Calculated properties

Formula; Space group; System; Functional; Remark; ΔE_f [eV]
HfZrO4; P21; neutral Hf-on-Zr antisite, 24-atom cell, from the pure elements; MACE-MPA-0+D3(BJ) (machine-learned potential); -; -0.6
ordered Hf₀.₇₅Zr₀.₂₅O₂; No. 25; neutral Hf vacancy (site 2 of 2), 24-atom host supercell, chemical potentials taken from the elemental phases; SevenNet-l3i5 (machine-learned potential); -; 16.0
ordered In₀.₅Al₀.₅Sb; No. 31; neutral In vacancy, 32-atom host supercell, chemical potentials taken from the elemental phases; PBEsol; -; 2.2
Cd₂PI; No. 156; neutral P vacancy, 36-atom host supercell, chemical potentials taken from the elemental phases; MACE-MPA-0 (machine-learned potential); -; 0.1
Hg₂GeO₄; No. 70; neutral Hg-on-Ge antisite, 28-atom host supercell, chemical potentials taken from the elemental phases; MACE-MPA-0+D3(BJ) (machine-learned potential); -; 6.3
FeTeSe; Pmn21; neutral Fe vacancy, 24-atom cell, from the pure elements; MS2; doubtful: it includes the strain energy of another functional's geometry; 2.1
ordered Ga₀.₅Al₀.₅N; No. 8; neutral Al vacancy (site 1 of 3), 36-atom host supercell, chemical potentials taken from the elemental phases; PET-OMat-S (machine-learned potential); -; 9.2
Sn5SiGe6; P31m; neutral Ge vacancy (site 1 of 3), 36-atom cell, from the pure elements; PET-OMat-S (machine-learned potential); -; 2.0
ReAg₂Cl₆; No. 148; neutral Re vacancy, 36-atom host supercell, chemical potentials taken from the elemental phases; r2SCAN+rVV10; "not the ground state; doubtful: it includes the strain energy of another functional's geometry"; 3.7
WSSe; No. 6; neutral S vacancy (site 4 of 4), 24-atom host supercell, chemical potentials taken from the elemental phases; PBE+D3(BJ); -; 3.7
HfZrS2Te2; P3m1; neutral Hf vacancy, 24-atom cell, from the pure elements; MACE-MPA-0 (machine-learned potential); doubtful: it includes the strain energy of another functional's geometry; 4.3
In2Bi; P63/mmc; neutral In vacancy (11-fold site), 36-atom cell, In-rich; PET-MAD-S 1.6 (machine-learned potential); -; 0.3
SnCuO₂; No. 6; neutral O vacancy (site 1 of 6), 24-atom host supercell, chemical potentials taken from the elemental phases; MACE-MPA-0 (machine-learned potential); -; 2.6
In₄P₃N; No. 215; neutral N vacancy, 32-atom host supercell, chemical potentials taken from the elemental phases; PBE; -; 0.9
ordered Hg₀.₅Cd₀.₅S; No. 8; neutral Hg vacancy (site 2 of 3), 36-atom host supercell, chemical potentials taken from the elemental phases; LDA; doubtful: it includes the strain energy of another functional's geometry; 3.2
ordered W₀.₂₅Mo₀.₇₅Te₂; No. 44; neutral W-on-Mo antisite (site 2 of 2), 24-atom host supercell, chemical potentials taken from the elemental phases; rev-vdW-DF2; -; 0.6
GaAl7N6P2; P1; neutral Al interstitial, 32-atom cell, from the pure elements; r2SCAN; doubtful: it includes the strain energy of another functional's geometry; 3.1
Hf₄CN₃; No. 221; neutral C vacancy, 32-atom host supercell, chemical potentials taken from the elemental phases; vdW-DF; doubtful: it includes the strain energy of another functional's geometry; 2.1
YSc₂Al₂N₅; No. 160; neutral Sc vacancy (site 1 of 2), 40-atom host supercell, chemical potentials taken from the elemental phases; PBEsol; -; 9.8
InAl₂P₃; No. 44; neutral Al vacancy, 30-atom host supercell, chemical potentials taken from the elemental phases; RPBE; doubtful: it includes the strain energy of another functional's geometry; 4.8
Ga₂AlAs₂Sb; No. 44; neutral Sb vacancy, 30-atom host supercell, chemical potentials taken from the elemental phases; PBE; doubtful: it includes the strain energy of another functional's geometry; 1.6
HfTi₂N₃; No. 164; neutral Hf vacancy, 24-atom host supercell, chemical potentials taken from the elemental phases; PET-OMAD-S (machine-learned potential); -; 2.9
NbC; No. 216; neutral C vacancy, C-rich limit, 32-atom supercell; PBE; doubtful: it includes the strain energy of another functional's geometry; 1.4
C54 TiSi₂; -; neutral Ti vacancy, in-plane strain: +2.4% biaxial, plane: (001), cell size: 36 atoms, μ_Si at the Si-rich limit; PBE; -; 2.3
ordered W₀.₇₅Mo₀.₂₅SeTe; No. 6; neutral Mo-on-W antisite (next to 2 Se, 4 Te and 2 W), 24-atom host supercell, chemical potentials taken from the elemental phases; r2SCAN; doubtful: it includes the strain energy of another functional's geometry; -0.5
GaBN₂; No. 156; neutral B vacancy, 36-atom host supercell, chemical potentials taken from the elemental phases; LDA; doubtful: it includes the strain energy of another functional's geometry; 6.3
Ge3Si3N8; P-6; neutral N-on-Ge antisite, 28-atom cell, from the pure elements; revTPSS; doubtful: it includes the strain energy of another functional's geometry; 7.1
Cd2SnO4; Fd-3m; neutral Sn vacancy, 28-atom cell, from the pure elements; LDA; -; 10.3
MoCrC2; P63/mmc; neutral Mo-on-Cr antisite, 32-atom cell, from the pure elements; PBEsol; -; 0.0
TaSi4C5; P3m1; neutral C vacancy (site 1 of 5), 40-atom cell, from the pure elements; PBE; -; 0.7
γ-Si₃N₄; No. 227; neutral Si vacancy (4-fold site), Si-rich limit, 28-atom supercell; PET-OMat-S (machine-learned potential); doubtful: the cell, or its vacuum, may be too small for this result; 9.3
In₄GaAlN₆; No. 156; neutral N vacancy (site 6 of 6), 36-atom host supercell, chemical potentials taken from the elemental phases; PBE; doubtful: it includes the strain energy of another functional's geometry; 1.0